bare (110) face of molybdenum, tetrakis(dimethylamido)titanium adsorbed, 1.12 nm² cell, gas at 10 Pa
functional: transition-state theory on rev-vdW-DF2//r2SCAN+rVV10
remark: this method missed its lab check on desorption
log10(equilibrium coverage) of the molecularly adsorbed species at 250 °C, as a fraction of sites and with reactions neglected: 0.0